Simulation summary

With rSCAN, we obtain for zinc-blende CuCl (F-43m) a VRH shear modulus G of 8.66 GPa, a VRH Young's modulus of 24.75 GPa, a single-crystal elastic constant C11 of 64.88 GPa, a single-crystal elastic constant C12 of 54.86 GPa and a single-crystal elastic constant C44 of 12.49 GPa. As measured, CuCl (F-43m) has a shear modulus of 8.78 GPa (zincblende, Hill average from single-crystal stiffnesses, ultrasonic pulse), a Young's modulus of 24.8 GPa, a C11 of 45.4 GPa (sphalerite), a C12 of 36.2 GPa (sphalerite, 300 K) and a C44 of 15.7 GPa (cubic ZnS structure).
With MACE-MPA-0 (machine-learned potential), we obtain for LiAgTe (P4/nmm) a VRH shear modulus G of 15.34 GPa, a VRH Young's modulus of 41.11 GPa, a single-crystal elastic constant C11 of 77.90 GPa, a single-crystal elastic constant C12 of 32.80 GPa, a single-crystal elastic constant C13 of 28.02 GPa and a single-crystal elastic constant C33 of 58.03 GPa.
With PET-OMat-S (machine-learned potential), we obtain for Co₂Fe₂Ni (I4mm) a VRH shear modulus G of 48.70 GPa and a VRH Young's modulus of 133.2 GPa.
Calculations on wurtzite CdS (P63mc) with optB88-vdW yield a VRH shear modulus G of 15.60 GPa, a VRH Young's modulus of 42.94 GPa, a single-crystal elastic constant C11 of 79.92 GPa, a single-crystal elastic constant C12 of 50.32 GPa, a single-crystal elastic constant C13 of 42.41 GPa and a single-crystal elastic constant C33 of 89.39 GPa. In the lab, CdS (P63mc) shows a shear modulus of 15 GPa, a Young's modulus of 42 GPa (hexagonal, polycrystal, 293 K), a C11 of 84.3 GPa (wurtzite), a C12 of 58.1 GPa (wurtzite, 300 K), a C13 of 47.9 GPa (hexagonal, single crystal, 293 K, ultrasonic) and a C33 of 94.8 GPa (wurtzite).